## subsurface interstitial N under the Al-terminated RuAl(100) surface, the most weakly bound atom of an adsorbed layer of 5.6 N atoms/nm² (4 per cell), with the others left on the surface, most stable site up to 2.15 Å deep
rev-vdW-DF2 results
remark: metastable, as a structure with another adatom moved lies lower
smallest of the three nitrogen vibration frequencies in the rigid-lattice approximation: 516 cm⁻¹
N vibrational frequency (second highest of three modes, frozen lattice): 568 cm⁻¹
highest of the three vibrational frequencies of N (host atoms fixed): 673 cm⁻¹

## subsurface interstitial N under the Mo(110) surface, 1.8 N atoms/nm², most stable site 2.15 to 4.3 Å deep
rev-vdW-DF2 results
smallest of the three nitrogen vibration frequencies in the rigid-lattice approximation: 404 cm⁻¹
N vibrational frequency (second highest of three modes, frozen lattice): 418 cm⁻¹
highest of the three vibrational frequencies of N (host atoms fixed): 794 cm⁻¹

## transition state for diffusion of N into the Si-terminated C54-TiSi2(111) surface, axes a < b < c, 1.5 N atoms/nm², between its most stable site up to 2.15 Å deep and that 2.15 to 4.3 Å deep
rev-vdW-DF2 results
remark: the clean surface is partly reconstructed
N local-mode frequency, lower of two normal to the migration path, host frozen: 523 cm⁻¹
higher of the two N vibrational frequencies perpendicular to the path (host atoms fixed): 673 cm⁻¹

## N/Ru(0001), most favorable site of the most weakly adsorbed atom at a surface coverage of 5.2 N atoms per nm² (3 per supercell), the rest left on the surface
rev-vdW-DF2 results
smallest of the three nitrogen vibration frequencies in the rigid-lattice approximation: 469 cm⁻¹
N vibrational frequency (second highest of three modes, frozen lattice): 471 cm⁻¹
highest of the three vibrational frequencies of N (host atoms fixed): 579 cm⁻¹

## an extra N atom in amorphous WSi2, in one cell, at the most stable site, with nearby atoms Si 1.87, Si 1.87, Si 1.92, W 2.16, W 2.17 Å away
DFT (r2SCAN) results
remark: a learned potential made the glass
lowest of the three local vibrational mode (LVM) frequencies of N in the frozen host: 502 cm⁻¹
second-highest of the three vibrational frequencies of N in the frozen host: 588 cm⁻¹
highest of the three N vibrational frequencies with host atoms fixed: 640 cm⁻¹

## an extra N atom in amorphous Ta4N5, in one cell, at the highest saddle of the easiest endless path, with nearby atoms N 1.47, Ta 2.04, Ta 2.20, Ta 2.32, Ta 2.49 Å away
DFT (r2SCAN) results
remark: a learned potential made the glass; no mode is imaginary here, as the unstable one also moves the host
lowest of the three local vibrational mode (LVM) frequencies of N in the frozen host: 312 cm⁻¹
second-highest of the three vibrational frequencies of N in the frozen host: 420 cm⁻¹
highest of the three N vibrational frequencies with host atoms fixed: 715 cm⁻¹

## transition state for inward diffusion of N at Al$_{3}$Sc(111) with mixed Al/Sc termination, N areal density 1.1 × 10¹⁴ cm⁻², lowest-energy subsurface site no deeper than 2.15 Å ↔ lowest-energy site at 2.15–4.3 Å depth
rev-vdW-DF2 results
N local-mode frequency, lower of two normal to the migration path, host frozen: 338 cm⁻¹
higher of the two N vibrational frequencies perpendicular to the path (host atoms fixed): 728 cm⁻¹